compound	symmetry	case	theory	remark	result
tetragonal AlV₂O₄	I4₁/amd	-	r²SCAN+U	-	ρ_calc 4.53 g/cc; energy relative to the most stable decomposition products -49 meV/atom
orthorhombic KIrPtB₂	Fdd2	-	GGA-PBE	-	theoretical bandgap energy 0.00 eV
Si2H6S	Pnn2	-	r²SCAN+rVV10	-	total magnetic moment per atom 0.00 μB per atom
monoclinic tantala (Ta₂O₅)	C2/m	temperature: 1200	PET-MAD corrected by r²SCAN	-	mean CLTE, 300 K to 1200 K (MD, DFT-corrected potential) 2.1 ×10⁻⁶ K⁻¹; max-to-min spread Δα of the lattice-parameter expansion coefficients between 300 and 1200 K in MD simulations using a DFT-corrected interatomic potential 7.7 ×10⁻⁶ K⁻¹; magnitude of the average coefficient of linear thermal expansion between 300 and 1200 K 2.1 ×10⁻⁶ K⁻¹
Cs2GeI3Cl3	R3m	-	HSE06 hybrid DFT	-	cell volume per atom 40.5 Å^3/atom
rhombohedral Mn₃Fe₂F₁₂	R3̄c	-	r²SCAN+U	-	total magnetic moment per atom 0.29 μB per atom
trigonal lithium vanadium oxyfluoride (Li₂VO₂F)	P3̄m1	-	r²SCAN+U	-	ΔEf -2.71 eV per atom
K4GaCr2F12	I41md	-	a study of an altermagnet's splitting in HSE06 (with r²SCAN's k-mesh correction)	from a coarse k-mesh	average altermagnetic splitting ⟨ΔE⟩ from HSE06 0.110 eV
LiAlSiI6Br2	P213	-	HSE06 hybrid DFT	-	theoretical bandgap energy 3.94 eV
rhombohedral LiTl₃MnCl₆	R3̄m	-	r²SCAN+U+rVV10	-	ρ_calc 4.91 g/cc; energy relative to the most stable decomposition products 69 meV/atom
monoclinic RuPS	P2₁/c	-	GGA-PBE	-	total magnetic moment per atom 0.00 μB per atom
monoclinic K₄Sc₅S₁₀	C2/m	-	r2SCAN meta-GGA	-	cell volume per atom 24.0 Å^3/atom